crystal, symmetry, system, functional, remark, result
Nb2PtAl3, "Cmmm, #65", -1% (001) biaxial strain, r²SCAN, without LO-TO splitting, highest optical phonon frequency at Γ 354 cm^-1
In3Al3P2Sb4, "P3m1, #156", -, r²SCAN, -, V/N 29.1 A^3/atom
Ga4Al2N4SbP, "Cm, #8", -, GGA-PBEsol, -, "speed of sound (longitudinal, polycrystalline) 6.130 km s⁻¹; aggregate shear-wave velocity VS 3.325 km s⁻¹; Debye temperature derived from elastic moduli 453.1 K"
Au3AgZn4, "R-3m, #166", under +3.38% shear between [0001] and [11-20], GGA-PBEsol, without LO-TO splitting, highest optical phonon frequency at Γ 167 cm^-1
Ca2AgY, P4mm, -, mBEEF, -, formation enthalpy -0.16 eV/atom
In2Al5As4Bi3, "R3m, #160", "ε_[1-100] = +1.6%, uniaxial", MACE-MPA-0 (machine-learned potential), -, V/N 28.9 A^3/atom
K2Li2SnTe4, "C222, #21", -, HSE, -, calculated energy gap 1.58 eV
HfSnTiSe6, Cm, -, rVV10, -, frequency of the highest optical mode at Γ in the computed cell 248.4 cm^-1